Simulation summary

Q: What does r2SCAN+rVV10 give for R-3m PdCoO2(0001) on P-31m CdAs2O6(10-12)?
A: The minimum atom–atom distance between film and substrate is 1.95 Å and the interface dipole Δ is -1.02 eV.

Task: estimate the r2SCAN+rVV10 with HSE06 band edges result for an Im-3m Mo(110) contact on P63/mmc CaIn2P2(0001) (remark: this method failed a lab check: a barrier's change between two metals on one substrate).
Answer: Ec − EF at the interface 1.22 eV and EF − Ev at the interface -0.08 eV